First-principles data

Within r2SCAN+D3(BJ), W3MoSe6Te2 (space group Pmm2) is found to have a longest distance from Se to its first shell of neighbours of 2.543 Å.
LuSe5 (space group No. 63) (ε_biax = +3% in the (010) plane) was studied in r2SCAN+D3(BJ), where its longest distance from Se to its first shell of neighbours equals 3.020 Å and its strain normal to the (010) plane equals -2.674 %.
SSeTeZn3 (space group No. 44) (-1.5% axial strain in the [010] direction) was studied in DFT-r2SCAN, where its longest distance from Se to its first shell of neighbours equals 2.462 Å and its mean transverse strain equals 0.442 %.
C26H18Se2 (space group No. 2) was studied in r2SCAN+D3(BJ), where its longest distance from Se to its first shell of neighbours equals 1.937 Å.
Within DFT-r2SCAN, Al2Se3 (space group Pna21) (-0.8% uniaxial strain along [100]) is found to have a longest distance from Se to its first shell of neighbours of 3.247 Å and a mean transverse strain of 0.125 %.
Within rVV10, MnSe4Si (space group No. 12) (ε_biax = -0.5% in the (100) plane) is found to have a longest distance from Se to its first shell of neighbours of 2.505 Å and a strain normal to the (100) plane of 0.752 %.
Within HSE06+D3, H2OSe (space group No. 29) (P = 1.5 GPa) is found to have a longest distance from Se to its first shell of neighbours of 1.479 Å and a change in volume of -12.17 %.
PtSe3TeZr (space group No. 8) (P = 1.5 GPa) was studied in r2SCAN+D3(BJ), where its longest distance from Se to its first shell of neighbours equals 2.782 Å and its change in volume equals -4.477 %.